H-passivated Si(110) slab, one H per top Si atom, with 1.6 H per square nanometre adsorbed on it, 1.25 nm² cell by r2SCAN+rVV10 (remark: a rebuilt layer, which a real surface needn't reach; from a provisional projection) → mean ICOHP of the intact back bonds to Si before the modification (surface Si bonded to 1 H of the added atoms) -5.55 eV, mean ICOHP of the intact back bonds to Si after the modification (surface Si bonded to 1 H of the added atoms) -5.57 eV
HF/β-Si3N4(10-10) (6.8 molecules nm⁻² adsorbed on the clean surface), 1.32 nm² cell by r2SCAN+rVV10 (remark: a rebuilt layer, which a real surface needn't reach; from a provisional projection) → mean ICOHP of the intact back bonds to Si before the modification (surface N bonded to 1 H of the added atoms) -10.08 eV, mean ICOHP of the intact back bonds to Si after the modification (surface N bonded to 1 H of the added atoms) -8.51 eV
rearranged configuration of a-SiO2 with surface OH after HF adsorption at 1.4 molecules/nm², 1.45 nm² cell by r2SCAN+rVV10 (remark: a rebuilt layer, which a real surface needn't reach; from a provisional projection; one patch of a glass that a learned potential made) → mean ICOHP of the intact back bonds to Si before the modification (surface O bonded to 1 H of the added atoms) -8.97 eV, mean ICOHP of the intact back bonds to Si after the modification (surface O bonded to 1 H of the added atoms) -9.43 eV